Calculated properties

Formula & Symmetry & System & Method & Lattice constant a [Å] & Lattice constant c [Å] & Density [g/cm³] & Mean distance to the nearest neighbour [Å] & Shortest distance from Ba to its first shell of neighbours [Å] & Longest distance from Ba to its first shell of neighbours [Å] \\
\hline
Al1 Ba2 Se6 Ta1 & P4/mmm & at 2 GPa & PBE & 5.059 & 10.16 & 6.110 & 2.712 & 3.443 & 3.731 \\